r²SCAN ΔSCF on r²SCAN+rVV10 geometries run on bare, unpassivated NiSi(010) (space group No. 62, Pnma setting, b shortest), surface Ni atom (bonded to 5 Si, and to Ti of the adsorbate; 0.1 Å below the adsorbate-free surface's top heavy atom) beside reacted TiBr4 (split into Br3Ti (on Ni and Si) and Br (on Si)), at a coverage of 0.89/nm² (remark: its lab check passed, but had no case like this; the thin slab distorts; the surface is metastable, as it has a lower form; its calibration, in a metal, may not carry over; other products may be lower) finished: Ni 2p3/2 binding energy (referenced to the Fermi level, calibrated to one measured line) = 853.46 eV
r²SCAN ΔSCF on r²SCAN+rVV10 geometries run on clean Ni(111), surface Ni atom (bonded to 9 Ni, and to O of the adsorbate; 0.1 Å above the adsorbate-free surface's top heavy atom; one of 2 alike) beside the adsorbed product of the step MoO2Cl2 → MoO2Cl* + Cl*, at a coverage of 1.20/nm² (remark: its lab check passed, but had no case like this; its calibration, in a metal, may not carry over; the product may have lower forms; about the mean of a spin-split line) finished: Ni 2p3/2 binding energy (referenced to the Fermi level, calibrated to one measured line) = 852.10 eV
r²SCAN ΔSCF on r²SCAN+rVV10 geometries run on hydroxyl-covered (0001) face of alpha-Al2O3 bearing 15.3 bridged OH groups per square nanometre, Ni atom (in C5H5Ni; bonded to 5 C, and to 3 O of the surface) of the adsorbed product of the step O-H* + NiCp2 → O-Ni(C5H5)* + CpH, at a coverage of 0.73/nm² (remark: its lab check passed, but had no case like this; its calibration, in a metal, may not carry over; the product may have lower forms; about the mean of a spin-split line; functionals disagree widely; less sure for a transition metal in a compound) finished: BE(Ni 2p3/2) relative to E_vac of the surface prior to adsorption (single-line experimental calibration) = 858.07 eV